DFT results

| Formula | Symmetry | Case | Theory | Remark | Result | experiment |
|---|---|---|---|---|---|---|
| Sn2ZrS3Te3 | P3m1 | - | r2SCAN+rVV10 | - | ρ_calc 5.416 g cm⁻³; mean NN distance 2.738 angstrom; cell parameter a 3.863 angstrom; cell length c 19.15 angstrom; mean distance d_avg of the 6 nearest atoms from the Sn site 2.766 angstrom | - |
| Co2CuNi2Al5 | Amm2, No. 38 | - | GGA-PBEsol | - | ρ_calc 6.131 g cm⁻³; mean NN distance 2.459 angstrom; cell parameter a 2.844 angstrom; lattice parameter b 4.063 angstrom; cell length c 20.33 angstrom; mean distance d_avg of the 14 nearest atoms from the Cu site 2.663 angstrom | - |
| Mn2Fe2CoNi3 | Fmmm, No. 69 | - | GGA-PBEsol | doubtful: the cells may differ in a second way, such as a distortion that only some of them made, so their differences needn't come from the stated change | ρ_calc 8.870 g cm⁻³; mean NN distance 2.470 angstrom; cell parameter a 6.984 angstrom; lattice parameter b 6.988 angstrom; cell length c 7.005 angstrom; mean distance d_avg of the 12 nearest atoms from the Co site 2.472 angstrom | - |
| MgGeAs2 | I-42d, No. 122 | - | GGA-PBEsol | - | ρ_calc 4.151 g cm⁻³; mean NN distance 2.484 angstrom; cell parameter a 5.974 angstrom; cell length c 11.06 angstrom; mean distance d_avg of the 4 nearest atoms from the Mg site 2.614 angstrom | - |
| LuGaF6 | R-3, No. 148 | - | r2SCAN meta-GGA | - | ρ_calc 5.238 g cm⁻³; mean distance d_avg of the 6 nearest atoms from the Lu site 2.143 angstrom | - |
| Pd9Ni2S | P4/mmm | - | GGA-PBEsol | - | ρ_calc 10.97 g cm⁻³; mean NN distance 2.681 angstrom; cell parameter a 3.798 angstrom; cell length c 11.62 angstrom; mean distance d_avg of the 12 nearest atoms from the S site 2.745 angstrom | - |
| ordered AlTe0.25Se0.5S0.25 | P3m1, No. 156 | - | r2SCAN+D3(BJ) | - | ρ_calc 3.456 g cm⁻³; mean NN distance 2.465 angstrom; cell parameter a 3.780 angstrom; cell length c 16.52 angstrom; mean distance d_avg of the 4 nearest atoms from the Al site 2.493 angstrom | - |
| MnCu14Sn | P4/mmm, No. 123 | - | r2SCAN meta-GGA | - | ρ_calc 8.956 g cm⁻³; mean NN distance 2.531 angstrom; cell parameter a 5.225 angstrom; cell length c 7.220 angstrom; mean distance d_avg of the 12 nearest atoms from the Cu site 2.587 angstrom | - |
| Cs3Rb2AuSbAs | R3m, No. 160 | - | HSE06 hybrid DFT | - | ρ_calc 4.828 g cm⁻³; mean NN distance 3.276 angstrom; cell parameter a 6.283 angstrom; cell length c 29.07 angstrom; mean radius of the first coordination shell around the arsenic site 2.481 angstrom | - |
| Ta2Al3 | Cmcm | - | r2SCAN meta-GGA | - | ρ_calc 9.064 g cm⁻³; mean NN distance 2.644 angstrom; cell parameter a 2.823 angstrom; lattice parameter b 25.82 angstrom; cell length c 4.453 angstrom; mean radius of the first coordination shell around the aluminum site 2.576 angstrom | - |
| B2 LaP | - | - | r2SCAN meta-GGA | - | ρ_calc 5.816 g cm⁻³; mean NN distance 3.158 angstrom; cell parameter a 3.647 angstrom; mean distance d_avg of the 8 nearest atoms from the P site 3.158 angstrom | LaP (cubic, Fm-3m): density = 5.18 g/cm³ (theoretical density) |
| B8N2AsP3Sb2 | C2, No. 5 | - | r2SCAN meta-GGA | - | ρ_calc 4.777 g cm⁻³; mean NN distance 1.794 angstrom; cell parameter a 6.448 angstrom; lattice parameter b 8.789 angstrom; cell length c 6.451 angstrom; β angle of the conventional unit cell 90.01 deg | - |
| ordered Sn0.5Si0.5O2 | R3m, No. 160 | - | HSE06 hybrid DFT | doubtful: the cells may differ in a second way, such as a distortion that only some of them made, so their differences needn't come from the stated change | ρ_calc 3.029 g cm⁻³ | - |
| Ni3AgCu2Al2 | R3m, No. 160 | - | r2SCAN meta-GGA | - | ρ_calc 7.862 g cm⁻³; mean NN distance 2.430 angstrom; cell parameter a 4.088 angstrom; cell length c 20.36 angstrom; mean distance d_avg of the 14 nearest atoms from the Al site 2.685 angstrom | - |
| Pt2Al | I4/mmm, No. 139 | - | GGA-PBEsol | - | ρ_calc 16.04 g cm⁻³; mean NN distance 2.584 angstrom; cell parameter a 2.835 angstrom; cell length c 10.75 angstrom; mean distance d_avg of the 12 nearest atoms from the Pt site 2.777 angstrom | - |
| Ca3GeO5 | P-43m, No. 215 | -1.5% biaxial strain parallel to (001) | HSE06 hybrid DFT | - | ρ_calc 3.518 g cm⁻³; mean NN distance 2.034 angstrom; minimum first-shell distance around O 1.737 angstrom; maximum first-shell bond length around oxygen 2.637 angstrom; strain along the (001) plane normal 2.135 % | unstrained Ca3GeO5 (triclinic, P-1): density = 3.55 g/cm³ |
| C18H12N2S2 | P-1, No. 2 | - | rVV10 | - | ρ_calc 1.503 g cm⁻³; mean NN distance 1.191 angstrom; cell parameter a 3.792 angstrom; lattice parameter b 7.495 angstrom; cell length c 12.79 angstrom; mean radius of the first coordination shell around the sulfur site 1.681 angstrom | - |
| Ag2CdSiTe4 | C2 | - | r2SCAN meta-GGA | - | ρ_calc 5.696 g cm⁻³; mean NN distance 2.642 angstrom | - |
| CaLa2PbO6 | R-3, No. 148 | - | HSE06 hybrid DFT | - | ρ_calc 6.660 g cm⁻³; mean NN distance 2.218 angstrom; cell parameter a 6.042 angstrom; cell length c 14.69 angstrom; mean distance d_avg of the 6 nearest atoms from the Pb site 2.165 angstrom | - |
| CoReAs2 | P63/mmc | - | r2SCAN meta-GGA | - | ρ_calc 11.15 g cm⁻³; mean NN distance 2.413 angstrom; cell parameter a 3.488 angstrom; cell length c 11.16 angstrom; mean distance d_avg of the 8 nearest atoms from the Re site 2.597 angstrom | - |
| ordered Cu2ZnSi0.5Ge0.5O2Te2 | Amm2, No. 38 | - | r2SCAN meta-GGA | - | ρ_calc 6.124 g cm⁻³; mean NN distance 2.100 angstrom; cell parameter a 7.416 angstrom; lattice parameter b 7.797 angstrom; cell length c 9.941 angstrom; mean distance d_avg of the 4 nearest atoms from the O site 2.088 angstrom | - |
| Zr2NiAu | Pmc21 | - | r2SCAN meta-GGA | - | ρ_calc 9.802 g cm⁻³; mean NN distance 2.685 angstrom; cell parameter a 4.240 angstrom; lattice parameter b 5.503 angstrom; cell length c 6.363 angstrom; mean distance d_avg of the 9 nearest atoms from the Au site 2.826 angstrom | - |
| Zr2SnC MAX phase | P63/mmc | - | r2SCAN meta-GGA | - | ρ_calc 7.191 g cm⁻³; mean NN distance 2.511 angstrom; cell parameter a 3.378 angstrom; cell length c 14.63 angstrom; mean distance d_avg of the 6 nearest atoms from the Sn site 3.102 angstrom | density = 7.16 g/cm³ (211 MAX phase, theoretical density from lattice parameters), a = 3.358, c = 14.57 Å (211 MAX phase) |
| MgCd3Te4 | Pc | - | HSE06 hybrid DFT | - | ρ_calc 5.186 g cm⁻³; mean NN distance 2.818 angstrom; cell parameter a 8.005 angstrom; lattice parameter b 9.240 angstrom; cell length c 8.010 angstrom; β angle of the conventional unit cell 109.5 deg | - |